{"formula": "RuAl6", "sg": "Cmcm", "case": "(110) surface, ending in Al over 2 Al", "xc": "DFT (r2SCAN)", "surface energy [J/m²]": 1.4}
{"formula": "C8H9CoNO6", "sg": "P-1", "case": "(110) surface, ending in H (out of HON) over 2 H (out of 3 H), H (out of 3 H), ON (out of HON) and 2 H", "xc": "r2SCAN+rVV10", "surface energy [J/m²]": 0.2}
{"formula": "L12 titanium trialuminide", "case": "(111)-oriented surface, top layer TiAl3, then TiAl3", "xc": "DFT (r2SCAN)", "surface energy [J/m²]": 1.1}
{"formula": "InGaAs2", "sg": "I-42d", "case": "(101)-oriented surface, top layer a half layer of As, then Ga", "xc": "r2SCAN+rVV10", "surface energy [J/m²]": 1.1}
{"formula": "Mg3Au2Sn", "sg": "P4/mmm", "case": "(100)-oriented surface, top layer a half layer of Au2Sn, then 3 Mg", "xc": "DFT (r2SCAN)", "surface energy [J/m²]": 0.9}
{"formula": "NiAs-type AlAs", "sg": "P63/mmc", "case": "(0001) surface, ending in half a plane of As over Al", "xc": "DFT (r2SCAN)", "surface energy [J/m²]": 0.8}
{"formula": "mercury(II) hydroxide fluoride", "sg": "P2_12_12_1", "case": "(001)-oriented surface, top layer Hg, then OHF", "xc": "DFT (r2SCAN)", "surface energy [J/m²]": 0.5}
{"formula": "Sr3Fe2O5", "sg": "Immm", "case": "(101)-oriented surface, top layer a half layer of O, then FeO, O and Sr", "xc": "r2SCAN+U", "surface energy [J/m²]": 1.2}
{"formula": "Cu3NbSeS3", "sg": "R3m", "case": "(11-20)-oriented surface, top layer a half layer of Cu2S2, then CuNbSeS", "xc": "DFT (r2SCAN)", "surface energy [J/m²]": 0.6}
{"formula": "C12H10Cl3N2Sb", "sg": "P-1", "case": "(1-10) surface, ending in H over Cl", "xc": "r2SCAN+rVV10", "surface energy [J/m²]": 0.1}
{"formula": "Pd3PtS4", "sg": "P4_2/m", "case": "(101)-oriented surface, top layer Pd, then 2 S", "xc": "DFT (r2SCAN)", "surface energy [J/m²]": 1.0}
{"formula": "Ba2Sn", "sg": "Pnma", "case": "(101)-oriented surface, top layer BaSn, then Ba", "xc": "DFT (r2SCAN)", "surface energy [J/m²]": 0.6}
{"formula": "calcium fluoride", "sg": "Fm-3m", "case": "(110)-oriented surface, top layer a half layer of CaF2, then CaF2", "measured": "CaF2 (fluorite, Fm-3m): surface energy = 0.45 J/m² (controlled cleavage)", "xc": "DFT (r2SCAN)", "surface energy [J/m²]": 0.7}
{"formula": "molybdenum", "sg": "Im-3m", "case": "(100)-oriented surface, top layer Mo, then Mo", "measured": "Mo (Im-3m): mean surface energy = 1.96 J/m² (solid at melting point)", "xc": "DFT (r2SCAN)", "surface energy [J/m²]": 3.5}
{"formula": "double perovskite Ba2CoMoO6", "case": "(110)-oriented surface, top layer 2 O, then Ba2CoMoO2", "xc": "r2SCAN+U", "surface energy [J/m²]": 1.0}
{"formula": "2H-molybdenum disulfide", "case": "(0001)-oriented surface, top layer S, then Mo", "xc": "r2SCAN+rVV10", "surface energy [J/m²]": 0.2}